DFT results

sodium silver oxide (Na$_3$AgO$_2$) (space group #72) | HSE06 | computed bandgap energy 2.30 eV
ThOF$_2$ (space group #194) | HSE06 | computed bandgap energy 7.19 eV